C4H12N10O8 (space group P-1) by HSE → calculated bandgap energy 2.56 eV